the first transition state in the aqueous cleavage of the Si-H bond of SiH-H on an edge of a ten-atom cage cut from silicon and capped with H, as on a (100) face (a cluster model of silicon) by HF2⁻, 3 further explicit waters, etchant at 1 mol/L, associative path; at this point: Si-F forms and 2 H transfers | ωB97M-V/SMD//B3LYP-D4 | Wiberg bond index of the Si–H bond to the leaving group: 0.93 | IAO atomic charge at the Si centre: 0.44 e | q_IAO(leaving H): -0.14 e | Wiberg bond index (WBI) for the incipient Si–F bond: 0.17
second transition state in the aqueous cleavage of the Si-H bond of SiH-H on an edge of a ten-atom cage cut from silicon and capped with H, as on a (100) face (a cluster model of silicon) by NH2O⁻, 3 further explicit waters, etchant at 1 mol/L, associative path; at this point: Si-H breaks and H transfer | ωB97M-V/SMD//B3LYP-D4 | Wiberg bond index of the Si–H bond to the leaving group: 0.16 | IAO atomic charge at the Si centre: 0.63 e | q_IAO(leaving H): -0.26 e
first transition state in the aqueous cleavage of the Si-H bond of Si(SiH3)F2-H (a cluster model of silicon) by F⁻ with NH4⁺, 3 further explicit waters, etchant at 1 mol/L, its parts already together, associative path; at this point: Si-F forms and Si-O forms | ωB97M-V/SMD//B3LYP-D4 | Wiberg bond index of the Si–H bond to the leaving group: 0.84 | IAO atomic charge at the Si centre: 1.30 e | q_IAO(leaving H): -0.24 e